Simulation summary

With ωB97M-V/C-PCM//B3LYP-D4, we obtain for Si–Si bond cleavage in the silicon cluster model Si(SiH3)F2-SiH3 by aqueous HO2⁻ with the O–O bond left intact (with 3 extra explicit water molecules and 1 M etchant, via an associative route) (remark: this method missed its lab check) a G(reactant complex) − G(separated reactants) at 25 °C of 11.5 kJ mol⁻¹, a G_rel of the intermediate (adduct, 25 °C, separated reactants as reference) of -58.7 kJ mol⁻¹, a Gibbs energy of the second transition state relative to the separated reactants (Si-O forms, Si-Si breaks and H transfer, 25 °C) of 6.0 kJ/mol and a product-complex free energy at 25 °C, referenced to the free reactants of -163.8 kJ mol⁻¹.
Calculations on the removal of one surface atom as MoF6(g) on clean Mo(100) surface after uptake of 30.3 F atoms/nm² (0.79 nm² slab cell) with rev-vdW-DF2//r2SCAN+rVV10 (remark: not checked against measurements; a rebuilt layer, which a real surface needn't reach; an upper bound; its electronic state is in doubt; r2SCAN+rVV10's magnetism here may be an artefact) yield a minimum removal energy over the sites sampled, any ligands coming from the surface of 1.88 eV.
Calculations on the etch step (*N)2(*NH)Si(OCH3) + HF(g) + H2O(g) → (*N)2(*NH)SiF + CH3OH(g) + H2O(g) (HF replacing OCH3, with H2O as the proton's relay) on (0001)-oriented β-Si3N4 covered by NH2 and NH species at respective areal densities of 6.0 and 6.0 per nm² (A_cell = 1.50 nm²) with r2SCAN+rVV10 yield a highest occupied eigenvalue of the reacted slab, referenced to the vacuum level, with no gas-phase products present of -4.42 eV, an E_LUMO of the reacted slab (E_vac = 0, any gas product removed) of -0.56 eV and a dipole moment change Δμ_z per cell (z pointing out of the surface, after minus before the step, any volatile product removed) of -0.10 e Å.
Calculations on RuAl [Pm-3m, No. 221] (relaxed (110)[001] shear, constant hydrostatic P = 4 GPa, stress and strain measured from the pressurized state) with r2SCAN meta-GGA (remark: not checked against measurements; run without spin, though a magnetic state lies lower at the highest stress; in r2SCAN an instability sets in before the peak) yield a theoretical strength in shear τ_th (first local maximum of the Cauchy stress) of 20.0 GPa and a shear strain (engineering) at peak stress of 24.5 %.